Q: What does r2SCAN meta-GGA give for ReW4Si10 (I4/mmm)?
A: The calculated E_g is 0.00 eV.

Q: What does r2SCAN meta-GGA give for a (211)-oriented surface of RuNb3 (Fm-3m)?
A: The work function Φ is 3.84 eV.

Q: What does HSE06 hybrid DFT give for AlGa8Be6Si6B3N24 (P1)?
A: The calculated E_g is 5.81 eV.

Q: What does rev-vdW-DF2 give for SrTl2Te2 (R-3m)?
A: The mass density is 6.80 g/cc and the formation energy with respect to competing phases is 26 meV atom⁻¹.

Q: What does r2SCAN+rVV10 give for Ti8Na8S31 (P1)?
A: The mass density is 2.63 g/cc and the cohesive energy is 4.20 eV/atom.

Q: What does r2SCAN meta-GGA give for Zr7AuMg16O32 (P-1)?
A: The volume per atom is 12.9 A^3/atom.

Q: What does r2SCAN+rVV10 give for ordered LiCaSb0.5As0.5 (Pmc2_1)?
A: The net magnetization is 0.00 Bohr magnetons per atom.

Q: What does r2SCAN meta-GGA give for MgCs2I2Br2 (I4/mmm)?
A: The mass density is 3.82 g/cc, the formation energy with respect to competing phases is 75 meV atom⁻¹ and the cohesive energy is 2.87 eV/atom.